Calculated properties

HSE06 run on SnTl2GeP4 in Fmm2 finished: mean density of states in a window of roughly ±0.2 eV centred on EF = 0.135 states/eV per atom
r2SCAN run on PbRhO3 in P6_3/mmc finished: mean density of states in a window of roughly ±0.2 eV centred on EF = 0.552 states/eV per atom
HSE06 run on MnNi3Co in I4mm finished: mean density of states in a window of roughly ±0.2 eV centred on EF = 0.184 states/eV per atom, near-EF spin polarization = 22.79 %, largest single-site spin moment (m_max) = 4.014 Bohr magnetons
PBEsol run on Ta2W3N5 in Amm2 finished: mean density of states in a window of roughly ±0.2 eV centred on EF = 0.378 states/eV per atom
SCAN+rVV10 run on V3B4 in Immm, +4.5% shear strain between [001] and [010] finished: mean density of states in a window of roughly ±0.2 eV centred on EF = 0.391 states/eV per atom
OFR2 run on Ta6PdPt in Pm-3 finished: mean density of states in a window of roughly ±0.2 eV centred on EF = 1.050 states/eV per atom
vdW-DF-cx run on Ba2Cu2PSbF2 in P4mm, on the lattice of Ba2Cu2AsSbF2 finished: mean density of states in a window of roughly ±0.2 eV centred on EF = 0.352 states/eV per atom
r²SCAN+rVV10 run on Ru2AgCu5 in P3m1, on the lattice of Ru2NiCu5 (remark: doubtful: the average over energy may be far from the value at the Fermi level itself, and can even change the other way) finished: mean density of states in a window of roughly ±0.2 eV centred on EF = 0.708 states/eV per atom
PBEsol run on CdO (cadmium oxide) in Fm-3m finished: mean density of states in a window of roughly ±0.2 eV centred on EF = 0.242 states/eV per atom, ⟨vF⟩ = 2.339 10⁵ m/s, Hill shear modulus = 49.08 GPa, VRH-averaged elastic modulus E = 132.4 GPa, energy relative to wurtzite = -55.13 meV per atom, Poisson's ratio (Hill) = 0.349
BEEF-vdW run on Fe3Co2 in P-3m1, -4.5% biaxial strain in the (0001) plane, other dimensions held finished: mean density of states in a window of roughly ±0.2 eV centred on EF = 0.667 states/eV per atom, near-EF spin polarization = -48.13 %, largest single-site spin moment (m_max) = 2.657 Bohr magnetons
HSE06 run on CoRu2Pd3 in R32 finished: mean density of states in a window of roughly ±0.2 eV centred on EF = 0.488 states/eV per atom, near-EF spin polarization = -45.13 %, largest single-site spin moment (m_max) = 2.376 Bohr magnetons
r2SCAN run on WMo in Cmm2, +1% biaxial strain in the (001) plane finished: mean density of states in a window of roughly ±0.2 eV centred on EF = 0.506 states/eV per atom, E_strain = 4.349 meV per atom, mean in-plane stress (negative in compression) = 4.726 GPa
HSE06 run on BaSn in P6_3/mmc (remark: doubtful) finished: mean density of states in a window of roughly ±0.2 eV centred on EF = 0.757 states/eV per atom, ⟨vF⟩ = 6.307 10⁵ m/s
r2SCAN run on Mo5CuAl4 in P4/mmm finished: mean density of states in a window of roughly ±0.2 eV centred on EF = 0.626 states/eV per atom
LDA run on MnFe2Al in P4/mmm finished: mean density of states in a window of roughly ±0.2 eV centred on EF = 0.982 states/eV per atom, ⟨vF⟩ = 2.808 10⁵ m/s, near-EF spin polarization = -4.83 %, Hill shear modulus = 58.62 GPa, VRH-averaged elastic modulus E = 160.3 GPa, elastic stiffness constant C11 = 226.6 GPa
r2SCAN run on CoNi2PdGe4 in Pm finished: mean density of states in a window of roughly ±0.2 eV centred on EF = 0.302 states/eV per atom
LDA run on Pb2HgSnTe4 in P2/m finished: mean density of states in a window of roughly ±0.2 eV centred on EF = 0.262 states/eV per atom
PBEsol run on Sn4P5 in C2/m finished: mean density of states in a window of roughly ±0.2 eV centred on EF = 0.435 states/eV per atom, Hill shear modulus = 23.86 GPa, VRH-averaged elastic modulus E = 60.54 GPa, Poisson's ratio (Hill) = 0.268, longitudinal wave speed cL in a polycrystal = 3.731 km/s, transverse acoustic velocity vT in polycrystalline form = 2.099 km/s
TPSS run on ordered CuS0.8Te0.2 in I-4 finished: mean density of states in a window of roughly ±0.2 eV centred on EF = 0.783 states/eV per atom
PBEsol run on Zr4O2SbS in P-6m2, +2.25% shear strain between [0001] and [1-100] finished: mean density of states in a window of roughly ±0.2 eV centred on EF = 0.485 states/eV per atom, E_strain = 2.135 meV per atom, shear stress σs = 1.947 GPa
HSE06 run on ZnN in F-43m finished: mean density of states in a window of roughly ±0.2 eV centred on EF = 0.604 states/eV per atom, ⟨vF⟩ = 6.326 10⁵ m/s
r²SCAN+D3(BJ) run on ThSi2-type YSi2 in I41/amd, +1.2% biaxial strain in the (001) plane finished: mean density of states in a window of roughly ±0.2 eV centred on EF = 0.432 states/eV per atom, E_strain = 1.574 meV per atom, mean in-plane stress (negative in compression) = 0.824 GPa
PBEsol run on Hf3Ti3CoSeS in P-6, -0.8% biaxial strain in the (0001) plane finished: mean density of states in a window of roughly ±0.2 eV centred on EF = 0.636 states/eV per atom, E_strain = 1.461 meV per atom, mean in-plane stress (negative in compression) = -2.002 GPa
r2SCAN run on CrNbF6 in P4/mmm, spins ferromagnetic finished: mean density of states in a window of roughly ±0.2 eV centred on EF = 0.332 states/eV per atom, near-EF spin polarization = -35.90 %, largest single-site spin moment (m_max) = 3.126 Bohr magnetons